N4 Sm5 Y1 (P2/c) / r²SCAN / volume: 20.0 Å³ per atom
O6 Pb2 Po1 Ti1 (R3m) / HSE / volume: 15.1 Å³ per atom
ordered W$_{0.5}$Mo$_{0.5}$C (P$\bar{6}$m2) / r²SCAN / volume: 10.4 Å³ per atom
As1 Se2 Si1 Zr2 (P$\bar{4}$m2) / rev-vdW-DF2 / volume: 19.0 Å³ per atom